DFT results

1. Si28B6P4O75 model of BPSG with three B and two P for every 14 Si, one Kr atom, most favorable site in one cell, center to nearest glass atom 3.02 Å before insertion, shortest contact after insertion 3.15 Å for Kr–O, no thermal motion: r2SCAN+rVV10 (remark: the glass is a bond-switching model) Bader effective charge of krypton 0.02 e, maximum host-atom displacement 0.14 Å, glass-network distortion energy ΔE_dist 0.02 eV
2. tetragonal Pt2Si (diplatinum silicide) [I4/mmm, #139], (301) slab, outer planes as cut: Si/Pt/Pt/Si at depths of 0.0/0.3/1.0/1.3 Å, axes: 4.0 × 4.0 × 6.0 Å: optB88-vdW//rev-vdW-DF2 (remark: not checked against measurements) work function 5.21 eV; vs experimental value: Pt2Si (I4/mmm): work function = 5.6 eV
3. tetragonal (P42/nmc) Hf0.5Zr0.5O2 doped with 6.25 at.% Ge (cation basis), epitaxial constraint: polar phase (001), biaxial strain +2%, orientation of lowest energy for this phase, 1 SQS, Hf15Zr15Ge2O64: LDA (remark: not checked against measurements; the tetragonal cell is distorted, and is tetragonal only on average) shortest pseudocubic lattice parameter 4.979 Å, intermediate pseudocubic lattice parameter 5.076 Å, max(apc, bpc, cpc) 5.318 Å
4. otherwise hydrogen-terminated Si(110) surface, band of the twist of SiH2 bonded to Cl and Si (one mode per cell) at the reacting site after the step SiH2Cl2(g) → SiH2Cl* + Cl* (at two bonded surface atoms (bare Si and bare Si)), simulation cell of 1.3 nm²: r2SCAN+rVV10 (remark: the product may have lower forms) harmonic frequency ω 714 cm⁻¹, harmonic frequency with H replaced by D 513 cm⁻¹